Computed values

formula, space group, theory, G [GPa], E-modulus [GPa]
AuRbO, I4/mmm, r2SCAN meta-GGA, 13, 34
Fe2Zn4O7, P2_1/m, r2SCAN+U, 22, 56